DFT results

anatase (O₂Ti), Ti-site Cr (Cr_Ti), charge +2, spin 1, about Cs symmetry, nucleus: Ti with 6 O at 1.86 to 2.02 Å, 3.0 Å from the atom with the most spin, mean of 2 alike; r2SCAN on HSE06 geometries (remark: hardly checked against measurements for such a metal; a lower, rearranged state exists; the ground state is unsure; in a test radical the isotropic part was over 25% off the all-electron value); isotropic hyperfine parameter a for ⁴⁷Ti -4.03 MHz; ⁴⁷Ti anisotropic hyperfine coupling b (A∥ = a + 2b) -0.34 MHz